Simulation summary

We ran DFT (r2SCAN) on InAlPSb (Pmm2) and found that its longest distance from P to its first shell of neighbours is 2.594 Å. We ran hybrid DFT (HSE06) on GaAlB2P4 (Pm) (-2.4% biaxial strain in the (100) plane) and found that its longest distance from P to its first shell of neighbours is 2.315 Å and its strain normal to the (100) plane is 1.092 %.